{"formula": "orthorhombic Sr2Pt4Ga3As", "sg": "C222", "case": "Co dopant on a Pt site (site 1 of 3), 1 in every 12 substituted", "xc": "r2SCAN+rVV10", "electron spin polarization in an energy window around E_F [%]": -2.29, "total magnetic moment per cell [Bohr magnetons]": 1.513, "maximum local spin moment [Bohr magnetons]": 1.645}
{"formula": "trigonal BaMgIn2Ga2", "sg": "P-3m1", "xc": "r2SCAN meta-GGA", "remark": "doubtful", "volumetric mass density [g/cm3]": 5.619}
{"formula": "trigonal PdAu3Ag5Sn3", "sg": "P3m1", "case": "Pt dopant on a Pd site, 1 in every 4 substituted", "xc": "PET-OMAD-S (machine-learned potential)", "ΔE_sub [eV]": 0.23}
{"formula": "CaIrO4", "sg": "P21/c", "xc": "DFT (PBEsol)", "mean density of states in a window of roughly ±0.4 eV centred on E_F [states/eV per atom]": 0.665, "electron spin polarization in an energy window around E_F [%]": 10.04, "G_VRH [GPa]": 63.01, "Young's modulus (Voigt–Reuss–Hill average) [GPa]": 163.2, "maximum local spin moment [Bohr magnetons]": 0.279, "ν_VRH": 0.295}
{"formula": "tetragonal GaB4P4Sb", "sg": "I-4", "case": "neutral Sb monovacancy, calculated in a cell of 40 atoms", "xc": "DD-r2SCANH", "remark": "doubtful: the moment doesn't fit the electron count, so bands are partly filled on this k-mesh", "calculated maximum bandgap in the neighbourhood of the Fermi energy [eV]": 0.414, "calculated E_LUMO − E_HOMO [eV]": 0.000, "total magnetic moment per cell [Bohr magnetons]": 0.748, "maximum local spin moment [Bohr magnetons]": 0.071}
{"formula": "monoclinic In2AlGaSe3Te", "sg": "Pm", "xc": "r2SCAN+D3(BJ)", "average volume per atom [Å^3/atom]": 28.6}
{"formula": "monoclinic Bi3SbAs4Se4", "sg": "Cm", "xc": "DFT-LDA", "remark": "doubtful: it includes the strain energy of another functional's geometry", "ΔE_mix vs. C2/m BiAsSe and C2/m SbAsSe [meV per atom]": 1.513}
{"formula": "Sc6CN2", "case": "(100) film, thickness ≈ 14 Å, indices referred to the ordered cell, Al substituted for the outermost Sc", "xc": "HSE06 hybrid DFT", "calculated band gap E_g [eV]": 0.00}
{"formula": "tetragonal ZrMoN", "sg": "P4/nmm", "xc": "DFT (PBEsol)", "average volume per atom [Å^3/atom]": 13.2}
{"formula": "tetragonal Sr5AgZn4 (110) surface", "sg": "P4/mmm", "case": "8.1 Å thin film", "xc": "N12", "mean density of states in a window of roughly ±0.2 eV centred on E_F [states/eV per atom]": 0.873}
{"formula": "6R-TaSe2", "sg": "R3m", "case": "Te substituting for Ta (site 2 of 2), 1 in 8", "xc": "r2SCAN meta-GGA", "mean density of states in a window of roughly ±0.4 eV centred on E_F [states/eV per atom]": 0.439}
{"formula": "tetragonal Au4GaSnSb2 (100) surface", "sg": "I4/mmm", "case": "14.0 Å thin film", "xc": "r2SCAN meta-GGA", "calculated band gap E_g [eV]": 0.00}